* (101)-oriented alpha-cristobalite SiO2 with 4.9 Q3 Si-OH surface sites per nm², band of the Hf-O stretch of OH bonded to Al and Hf (mixed with the Al-O stretch of OH bonded to Al and Hf; one mode per cell) at the reacting site after the step Hf-O-H* + AlMe3 → Hf-O-AlMe2* + CH4 (earlier: HfCl4 binds at O-H and loses Cl as HCl, then H2O replaces the grafted group's Cl with OH, releasing HCl (three times)), in-plane cell area of 1.6 nm²: rev-vdW-DF2 (remark: such values missed their lab check in r2SCAN+rVV10; the product may have lower forms) band position (harmonic approximation) 501 1/cm
* polar orthorhombic hafnium(IV) oxide [Pca2_1, #29], Si_Hf, charge -1, C1 symmetry, local vibrational mode: the only one, mainly a stretch of O-Si: RPBE at r2SCAN's lattice (remark: its lab check passed, but had no case like this; may lie within the host's longitudinal optical band) harmonic wavenumber ν̃ 781 1/cm
* bare molybdenum (110) substrate, band of the bend of CH bonded to two C and two Mo (mixed with the C-C stretch of CH bonded to two C and two Mo; the 3rd highest in wavenumber of 7 such; 2 modes per cell) at the reacting site before the step C5H5* + H* → CpH (earlier: CpH dissociates at a bond to H), in-plane cell area of 1.1 nm²: DFT-PBEsol (remark: such values missed their lab check in r2SCAN+rVV10) intensity-weighted ⟨ν̃_harm⟩ 1187 1/cm
* β-Si3N4(0001) functionalized with NH2 at 6.0/nm² and NH at 6.0/nm², band of the Si-H stretch of SiH bonded to two Cl and N (one mode per cell) at the reacting site after the step N-H* + SiHCl3 → N-SiHCl2* + HCl, in-plane cell area of 1.5 nm²: r2SCAN+rVV10 (remark: such values missed their lab check in r2SCAN+rVV10; the product may have lower forms) band position (harmonic approximation) 2272 1/cm, Morse estimate of the anharmonic vibrational wave number 2195 1/cm, harmonic wavenumber ν̃ of the deuterated analogue (D instead of H) 1635 1/cm